Calculated properties

1. MgP2Zn2 (space group P-3m1, #164): GGA-PBEsol hole eff. mass (directional harmonic avg.) 0.282 m0, G_VRH 42.88 GPa, VRH Young's modulus 109.2 GPa, elastic modulus C11 160.1 GPa, elastic modulus C12 57.75 GPa
2. CdCl2, neutral Cd vacancy in a sheet, 36-atom cell, Cl-rich: r²SCAN formation energy E_f 2.59 eV
3. Cu2S4Tl2Zr (space group C2/m, #12): GGA-PBEsol volume 20.2 Å3/atom
4. CoInIrSc (space group F-43m, #216): PET-OMat-S (machine-learned potential) G_VRH 63.18 GPa, VRH Young's modulus 166.6 GPa, elastic modulus C11 211.8 GPa, elastic modulus C12 123.5 GPa, elastic modulus C44 80.30 GPa, ν_VRH 0.319
5. GaAl4As3Sb2 (space group I-4m2), Sn substituting for Al (site 1 of 2), 1 in 20: SevenNet-0 (machine-learned potential) substitution energy E_sub 0.72 eV
6. B27 SiTi: HISS average DOS within approximately ±0.4 eV of the Fermi level 0.231 states/eV per atom
7. MnP-type PtSi, (001) surface plane, film 11.8 angstroms in thickness: r2SCAN+rVV10 computed energy gap 0.00 eV [expt.: bulk PtSi (B31, Pnma): band gap 0 eV (a metal, no gap)]
8. BaSn2SrZn2 (space group P-3m1, #164), (11-20) surface plane, film 9.2 angstroms in thickness: GGA-PBEsol average DOS within approximately ±0.2 eV of the Fermi level 0.227 states/eV per atom